DFT results

1. Ba2BiCa2SSb(100) surface in I4mm, no. 107, 5.2 Å slab: DFT (r2SCAN) ionization potential (IP) 3.15 eV
2. ordered PbTe0.5S0.5 in Pmmm, no. 47: HISS average volume per atom 30.3 Å3/atom
3. Al3RuSn2Y3 in P31m, no. 157, neutral yttrium vacancy defect, 27-atom supercell: DFT (r2SCAN) density of states within about 0.4 eV of the Fermi energy 0.421 states/eV per atom
4. Cr5Ir(110) surface in P4/mmm, no. 123, 4.0 Å slab: optB88-vdW density of states within about 0.2 eV of the Fermi energy 1.163 states/eV per atom, largest single-site spin moment (m_max) 0.006 μB
5. Au3La3Pd2 in Cmcm, no. 63: PET-OMAD-S (machine-learned potential) incompressibility 84 GPa
6. BCaPt3 in P-31m, no. 162, neutral interstitial calcium, 30 atoms per supercell, pure elements as reference: DFT (r2SCAN) (remark: doubtful) formation energy E_f 4.13 eV
7. Mo5TaW2 in P42/mmc, no. 131: LAK (remark: doubtful: it includes the strain energy of another functional's geometry) formation energy -0.05 eV/atom
8. SrTl3(111) surface in Pm-3m, no. 221, 11.3 Å slab: hybrid DFT (HSE06) (remark: doubtful: the cells may differ in a second way, such as a distortion that only some of them made, so their differences needn't come from the stated change) density of states within about 0.2 eV of the Fermi energy 0.693 states/eV per atom
9. Mn2IrN in P-6m2, (11-20) surface, 9.2 Å film: DFT-PBEsol (remark: doubtful) density of states within about 0.2 eV of the Fermi energy 0.929 states/eV per atom, spin polarisation near the Fermi level 6.57 %, largest single-site spin moment (m_max) 2.561 μB
10. B2Co3Lu in P6/mmm, no. 191, zirconium substitutional on lutetium, 1 out of 6: OFR2 density of states within about 0.4 eV of the Fermi energy 0.568 states/eV per atom
11. C3Nb2Zr(010) surface in Immm, no. 71, 4.5 Å slab: optB88-vdW (remark: doubtful: it includes the strain energy of another functional's geometry) surface energy γ 1.92 J/m^2
12. PtCuPS2 in Cmc21: GAM calculated E_gap (HOMO-LUMO) 0.153 eV
13. Cd3S4Te2Zn3 in P3m1, no. 156, neutral tellurium-on-sulfur antisite (site 2 of 4), 36 atoms per supercell, pure elements as reference: DFT-PBEsol formation energy E_f 0.92 eV
14. In2GaP2As in Pm, neutral P vacancy (site 4 of 4), 24-atom cell, from the pure elements: MS-PBEl (remark: doubtful: it includes the strain energy of another functional's geometry) formation energy E_f 2.53 eV
15. S3SeSnTi(110) surface in Imm2, no. 44, 15.1 Å slab: r2SCAN+SOC ionization potential (IP) 6.21 eV
16. A15 AuTa3 in Pm-3n, no. 223, yttrium substitutional on tantalum, 1 out of 24: DFT-PBEsol substitution energy E_sub 0.45 eV